Calculations on rhombohedral MgAs₂Te₄ [R-3m, No. 166] with vdW-DF-cx yield a calculated E_gap of 0.36 eV.
Calculations on tetragonal K₁₀Zn₄Ge₄S₁₇ [I-4m2, No. 119] with HSE06 yield a calculated min. direct gap of 3.17 eV, a mass density of 2.60 g/cm^3 and a decomposition energy ΔE_d (compound minus competing phases) of -8 meV/atom. When K10Zn4Ge4S17 (cubic) is measured, the density is 2.612 g/cm³ (153 K, X-ray density).
With PBEsol, we obtain for hexagonal YNi₄B [P6/mmm, No. 191] a cell volume per atom of 12.0 Å³ per atom.
Calculations on monoclinic Ga₄Ge₃O₁₂ [C2/m, No. 12] (temperature: 300) with r2SCAN yield a largest principal value of the r2SCAN BTE lattice thermal conductivity tensor at room temperature of 25.68 W m-1 K-1, an isotope-pure κ_ph at room temperature, averaged over directions (BTE, r2SCAN) of 16.37 W m-1 K-1, a proportion of heat-carrying phonon scattering due to four-phonon interactions in an r2SCAN BTE calculation at room temperature of 3.6 %, a Λ_50 at room temperature (phonon BTE, r2SCAN) of 62.7 nm, a κ_lat along the a axis at room temperature from the phonon Boltzmann equation in r2SCAN of 12.20 W m-1 K-1 and a b-axis lattice thermal conductivity at room temperature from the Boltzmann transport equation with r2SCAN of 25.68 W m-1 K-1.
Calculations on Cs2AgAl3Te6 [C2/c] (temperature: 300) with r2SCAN yield a lattice thermal conductivity along the c axis at room temperature (BTE, r2SCAN) of 0.25 W m-1 K-1.
With r2SCAN, we obtain for antiperovskite rubidium auride oxide [Pm-3m, No. 221] a mass density of 4.59 g/cm^3 and a decomposition energy ΔE_d (compound minus competing phases) of 18 meV/atom.
With anisotropic Eliashberg theory in r2SCAN, we obtain for krutaite (copper diselenide) an anisotropic Eliashberg T_c (r2SCAN, with any spin-orbit correction) of 2.1 K.
Calculations on the (131) face of orthorhombic ErWB₄ [Cmmm, No. 65] with r2SCAN yield a surface energy γ of 2.53 J m⁻².
Calculations on monoclinic Mg₂AlTi₉N₁₂ [P2/m, No. 10] with r2SCAN yield a bulk modulus of 271 GPa.
With r2SCAN, we obtain for orthorhombic Cs₂CuVTe₃S [Pca2₁, No. 29] a bulk modulus of 14 GPa.
With a switching path (energies and Berry phases in r2SCAN), we obtain for orthorhombic ZnMnO₂ [Pmn2₁, No. 31] an ideal switching field of 16.2 MV/cm.
Calculations on orthorhombic YZr₂Ni₃InBi₂ [Imm2, No. 44] (temperature: 900, bands: hse06, carriers: electrons, doping: 19) with AMSET without the carriers' screening of phonons (r2SCAN's bands fitted to HSE06's, with spin-orbit coupling) yield an n-type carrier mobility at 900 K computed with AMSET of 78 cm²/(V s), an electron mobility μ_e at 900 K along the second-highest-mobility axis (AMSET) of 76 cm²/(V s), a relative contribution of polar optical phonons to electron scattering in the pure crystal at 900 K of 97 %, an electron POP scattering rate at 900 K (undoped crystal) of 39.7 per ps, an electron drift mobility μ computed using AMSET at a carrier density of 10¹⁹ cm⁻³ and 900 K of 74 cm²/(V s) and a σ (AMSET, n_e = 10¹⁹ cm⁻³, T = 900 K) of 459 S/cm.
Calculations on orthorhombic Cs₂CdGeTe₄ [Fddd, No. 70] with HSE06 yield a calculated E_gap of 1.59 eV.
Calculations on orthorhombic OsGeSi [Cmce, No. 64] with r2SCAN yield a magnetic moment of 0.00 μB/atom.
Calculations on monoclinic In₂Ga₂SiTe₄ [C2, No. 5] (temperature: 600, bands: hse06, carriers: electrons, doping: 19) with AMSET without the carriers' screening of phonons (r2SCAN's bands fitted to HSE06's, with spin-orbit coupling) yield a relative contribution of polar optical phonons to electron scattering in the pure crystal at 600 K of 83 %, an electron POP scattering rate at 600 K (undoped crystal) of 43.5 per ps, a σ (AMSET, n_e = 10¹⁹ cm⁻³, T = 600 K) of 161 S/cm and a S (AMSET, n_e = 10¹⁹ cm⁻³, T = 600 K) of -338 μV K⁻¹.
With r2SCAN+rVV10, we obtain for the (105) face of tetragonal RbAgCdTe₂ [I-4m2, No. 119] a surface energy γ of 0.37 J m⁻².